Simulation summary

Task: estimate the r2SCAN+U result for Gd3Cu2CmO8 (P4mm).
Answer: largest spin moment within a sphere 6.85 μB

Task: estimate the HSE06 result for YNbRh2Sb2 (Pmn21).
Answer: calculated band gap 1.13 eV